Calculated properties

Ba₂MnS₃ (space group Pnma), Hᵢ× center, 48-atom supercell / mBEEF (remark: not the ground state) / net spin magnetic moment per cell 39 μB / largest local spin magnetic moment μ_spin 4.361 μB
8H-SiC (space group P63mc), Se substituting for C (site 4 of 4), 12.5% Se / r2SCAN+rVV10 (remark: doubtful) / net spin magnetic moment per cell 0.246 μB / largest local spin magnetic moment μ_spin 0.134 μB
zincblende beryllium sulphide (space group F4̄3m), Co(Be) center, 1-in-27 replacement / DFT-PBEsol / net spin magnetic moment per cell 3 μB / largest local spin magnetic moment μ_spin 2.104 μB
tetragonal perovskite potassium niobium oxide, Co(Nb) center, 16.7% Co substitution / hybrid DFT (HSE06) / net spin magnetic moment per cell 2 μB / largest local spin magnetic moment μ_spin 1.209 μB
Cd2SnSe4 (space group I-42m), Au substituting for Cd, 1 in 10 / r2SCAN+D3(BJ) / net spin magnetic moment per cell 1 μB / largest local spin magnetic moment μ_spin 0.221 μB
zincblende zinc sulphide (space group F4̄3m), Ir(Zn) center, 1-in-16 replacement / DFT-PBEsol / net spin magnetic moment per cell 3 μB / largest local spin magnetic moment μ_spin 1.441 μB
Sc₇CoBr₁₂ (space group R3̄), Hf(Sc) center (next to 5 Br and 1 Co), 14.3% Hf substitution / DFT-PBEsol / net spin magnetic moment per cell 1 μB / largest local spin magnetic moment μ_spin 0.409 μB
CdZnGeO₄ (space group Cmcm), Cu(Cd) center, 1-in-4 replacement / LDA+U / net spin magnetic moment per cell 1 μB / largest local spin magnetic moment μ_spin 0.663 μB